Relaxed structures from a DFT study of the reaction Si2Cl6* → 2 SiCl3* on Si-terminated TaSi2(10-12) precovered with 2.6 N(CH3)2 per nm²

They can include metastable forms and reference structures, such as a clean host or a free molecule. Learned potentials proposed many of the starting structures, and made any amorphous part.

A slab (C8H24N4Si60Ta27), relaxed in rev-vdW-DF2 with the first 45 atoms held:
123
Lattice="14.3049 0 0 -4.6427 10.6756 0 0 0 27.5" pbc="T T F"
Si 10.787 1.638 6
Si 6.519 2.264 6.038
Si -0.298 5.197 6
Si 9.74 5.822 6.038
Si 2.923 8.755 6
Si -1.344 9.381 6.038
Si 13.721 0.529 6.488
Si 2.636 4.087 6.488
Si 5.857 7.646 6.488
Ta 8.317 0.564 6.88
Si 4.068 1.101 6.86
Ta 11.538 4.123 6.88
Si 7.289 4.66 6.86
Ta 0.454 7.681 6.88
Si 10.509 8.218 6.86
Ta 0.257 3.004 7.31
Ta 3.478 6.563 7.31
Ta 6.698 10.121 7.31
Ta 1.67 0.107 7.74
Ta 4.891 3.665 7.74
Ta 8.112 7.224 7.74
Si 9.069 3.049 7.759
Si -2.015 6.607 7.759
Si 1.205 10.166 7.759
Si 12.182 1.921 8.132
Si 1.098 5.48 8.132
Si 4.319 9.038 8.132
Si 6.761 2.045 8.581
Si 2.493 2.671 8.62
Si 9.981 5.604 8.581
Si 5.714 6.229 8.62
Si -1.103 9.162 8.581
Si 8.935 9.788 8.62
Si 9.695 0.936 9.069
Si -1.389 4.494 9.069
Si 1.831 8.053 9.069
Si 0.042 1.508 9.442
Si 3.263 5.067 9.442
Si 6.483 8.625 9.442
Ta 4.291 0.971 9.461
Ta 7.512 4.53 9.461
Ta 10.733 8.088 9.461
Ta 10.536 3.411 9.891
Ta -0.548 6.97 9.891
Ta 2.672 10.528 9.891
Ta 11.947 0.514 10.294
Si 5.044 3.436 10.286
Ta 0.861 4.078 10.296
Si 8.277 7.013 10.298
Ta 4.08 7.638 10.29
Si -2.811 10.556 10.293
Si 8.182 2.306 10.71
Si 11.401 5.87 10.71
Si 0.309 9.429 10.712
Si 12.774 3.061 11.146
Si 1.693 6.617 11.14
Si 4.904 10.177 11.133
Si 2.696 2.469 11.226
Si 9.153 9.591 11.214
Si 5.894 6.051 11.286
Si 5.651 1.357 11.734
Si 8.896 4.904 11.728
Si -2.213 8.489 11.738
Ta 0.299 1.398 12.012
Ta 3.524 4.958 12.008
Ta 6.747 8.546 11.973
Si 10.36 1.917 12.189
Si -0.713 5.469 12.189
Si 2.495 9.033 12.188
Ta 6.512 3.796 12.339
Ta 3.29 0.256 12.373
Ta 9.741 7.374 12.362
Si 12.208 0.311 12.921
Ta 7.906 0.852 12.879
Si 1.134 3.851 12.927
Ta 11.13 4.404 12.885
Si 4.335 7.454 12.919
Ta 0.043 7.967 12.88
Si 4.094 2.69 13.209
Si -3.802 9.797 13.228
Si 7.316 6.316 13.309
Si 12.936 2.717 13.537
Si 1.855 6.28 13.534
Si 5.117 9.881 13.525
Si 8.72 3.229 13.6
Si -2.335 6.78 13.573
Si 0.882 10.331 13.585
N 9.938 3.887 14.849
N -1.19 7.48 14.847
N 6.679 0.35 14.853
N 6.887 6.439 15.008
H 10.592 1.865 15.107
H 5.802 2.265 15.123
H 2.805 9.055 15.148
H -2.011 9.429 15.106
H 5.984 4.548 15.158
H -0.452 5.501 15.163
H 9.285 5.884 15.191
H 7.793 8.329 15.225
C 6.25 1.463 15.72
C 10.426 2.773 15.701
C 6.058 5.49 15.72
C -0.668 6.413 15.735
C -1.612 8.604 15.707
C 2.572 9.956 15.73
C 9.632 5.014 15.754
C 7.113 7.655 15.766
H 5.025 5.873 15.86
H 6.163 8.203 15.951
H 11.376 3.07 16.177
H 0.26 6.76 16.218
H 3.494 10.313 16.22
H 7.127 1.869 16.253
H 10.553 5.287 16.296
H -0.737 8.975 16.268
H -2.386 8.277 16.425
H 5.507 1.116 16.462
H 9.682 2.549 16.489
H 8.86 4.725 16.491
H -1.414 6.172 16.515
H 1.828 9.695 16.505
H 6.478 5.275 16.723
H 7.559 7.417 16.752
